First-principles data

With rVV10, we obtain for Cd2 Ge1 Sc1 (P4/mmm) (in the Mg2ScGe lattice) (remark: doubtful) a mean Fermi velocity of 7.067 10⁵ m/s.